Computed values

| Compound | Space group | Case | Functional | Remark | Mean density of states in a window of roughly ±0.4 eV centred on EF [states/eV per atom] |
|---|---|---|---|---|---|
| Ir4Cu3O12 | Im-3, no. 204 | neutral vacant copper site (VCu), 38-atom host supercell | HSE06 | doubtful: the run may have ended in a false, metastable or unconverged electronic or spin state | 0.318 |